{"formula": "baddeleyite-type hafnium(IV) oxide", "case": "substitutional fluorine on the oxygen site next to substitutional nitrogen on the oxygen site, charge -1, spin 1/2, on the O site with 4 Hf at a mean 2.20 Å and the O site with 3 Hf at a mean 2.08 Å, about C1 symmetry, nucleus: Hf with 7 O at 2.05 to 2.26 Å, 5.65 Å from the atom with the most spin", "xc": "r²SCAN on HSE06 geometries", "remark": "hardly checked against measurements for such a metal; the orbital term is left out, and may be large; the isotropic part lacks core polarization", "isotropic hyperfine coupling constant of ¹⁷⁷Hf [MHz]": 16.3, "¹⁷⁷Hf anisotropic hyperfine parameter b (A∥ = a + 2b) [MHz]": -0.45}